Simulation summary

## aluminium nitride (P6₃mc, No. 186), ordered Cd-for-Al substitution (1 per 8 Al sites), hexagonal wurtzite, P3m1-symmetric Al₇CdN₈ cell with no net charge, stretched along [0001], free of lateral and shear stress
r²SCAN results
remark: not checked against measurements; earlier instabilities weren't tested
Δσ_ideal/σ_ideal(pure host): -21.2 %